1. P on S's site in free-standing monolayer MoS2 (2H) under 2% biaxial compression: rev-vdW-DF2 equilibrium charge state at midgap -1 e
2. TiZrPb$_2$O$_6$ (space group R3m), Ga incorporated on the Ti sublattice (GaTi), chemical potentials referenced to the elemental phases: r2SCAN with HSE06 band edges (remark: not checked against measurements) thermodynamically stable charge state at E$_F$ = E$_{VBM}$ + E$_g$/2 -1 e
3. V_Se–S_Se vacancy–substitution complex, coplanar, in isolated monolayer 2H-WSe$_2$: r2SCAN+rVV10 equilibrium charge state at midgap 0.00 e
4. Sb on S's site in free-standing monolayer GaS: r2SCAN+rVV10 equilibrium charge state at midgap -1 e
5. sinoite (Si$_2$ON$_2$), Ar interstitial defect (Ar$_{\mathrm{i}}$), chemical potentials referenced to the elemental phases: r2SCAN with HSE06 band edges (remark: a lower state may be missing; not checked against measurements) thermodynamically stable charge state at E$_F$ = E$_{VBM}$ + E$_g$/2 0.00 e
6. free-standing single layer of 1T-PtS$_2$ with one adsorbed indium atom: HSE06 equilibrium charge state at midgap 1 e, most positive thermodynamically stable charge 1 e, most negative stable charge state 0.00 e
7. trigonal Te (space group P3121), C on Te's site, with the pure elements as reservoirs: HSE06 (remark: an unsure finite-size correction; not checked against measurements) thermodynamically stable charge state at E$_F$ = E$_{VBM}$ + E$_g$/2 -1 e
8. NO on S's site in free-standing monolayer 1T-HfS2: rev-vdW-DF2 equilibrium charge state at midgap -1 e